DFT results

According to DFT (r2SCAN), B3PAs2 [Imm2] (+0.8% biaxial strain in the (100) plane) has a longest distance from As to its first shell of neighbours of 2.092 Å and a strain normal to the (100) plane of -0.195 %.

According to DFT (PBEsol), trigonal titanium chromium nitride TiCrN2 [P-3m1, No. 164] (+1% biaxial strain parallel to (0001)) has a magnetic moment of 0.6 μB per atom.

At the revTPSS level, orthorhombic Co5AuSn2 intermetallic [Amm2, No. 38] (remark: doubtful: it includes the strain energy of another functional's geometry) shows a formation energy of 0.1 eV per atom.

At the GW (G0W0@PBE) level, cubic perovskite STO (+1.6% biaxial strain parallel to (001)) shows a calculated band gap of 3.1 eV. As measured, unstrained SrTiO3 (Pm-3m) has a band gap of 3.2 eV (bulk).

At the r2SCAN+D3(BJ) level, Al8Te4Se3S [P3m1] (-2.4% biaxial strain in the (0001) plane) (remark: doubtful) shows an electron effective mass of 0.62 electron masses.

According to Tersoff (force field), monoclinic Si3Ge5 [Pm, No. 6] (+2% biaxial strain parallel to (010)) has a volume of 22 Å³ per atom.

At the hybrid DFT (HSE06) level, rhombohedral Mg2BVO6 [R3, No. 146] shows a calculated band gap of 4.5 eV.

At the r2SCAN+D3(BJ) level, rhombohedral In3SbTe6 [R3m, No. 160] shows a volume of 32 Å³ per atom.

According to PET-OMAD-S (machine-learned potential), TaNbGe [P3m1] has a formation energy of 0.0 eV per atom.

At the DFT (PBEsol) level, Pd [Fm-3m] shows an elastic constant C44 of 76.61 GPa. In the lab, it shows a C44 of 71.7 GPa (single crystal).

At the DFT (LDA) level, ScB2N3 [Amm2] (remark: doubtful: the gap is so narrow that the bands may be inverted) shows a hole mass (harmonic mean over directions) of 0.867 m_e.

According to DFT (PBEsol), orthorhombic GeSi3O8 [Immm, No. 71] (+0.75% biaxial strain parallel to (001)) has a volume of 8 Å³ per atom.